compound	symmetry	system	theory	result
Al5InN4As2	R3	+0.8% (0001) biaxial strain	r²SCAN	energy relative to the unstrained structure 1.661 meV atom⁻¹; half-trace of the in-plane stress tensor (compression negative) 2.089 GPa
Ag2Pt5Pd	Immm	uniaxial strain ∥ [001]: +1.6%	PET-OMat-S (machine-learned potential)	energy relative to the unstrained structure 1.301 meV atom⁻¹; applied uniaxial stress (σ > 0 for tension) 1.590 GPa
Pb2Cd2S3Se	R-3m	+1.2% shear strain between [1-100] and [0001]	LDA	energy relative to the unstrained structure 0.417 meV atom⁻¹; shear stress 0.495 GPa
half-Heusler IrTiAs	-	+1% (001) biaxial strain	PET-OMAD-S+D3(BJ) (machine-learned potential)	energy relative to the unstrained structure 1.757 meV atom⁻¹; half-trace of the in-plane stress tensor (compression negative) 1.773 GPa